First-principles data

| Compound | Space group | Functional | Remark | ΔH$_{mix}$ relative to BeHg$_{3}$Te$_{4}$ (Amm2) and BeHg$_{3}$S$_{4}$ (Amm2) [meV per atom] |
|---|---|---|---|---|
| BeHg$_{3}$TeS$_{3}$ | Amm2, no. 38 | HSE | doubtful: it includes the strain energy of another functional's geometry | -13.30 |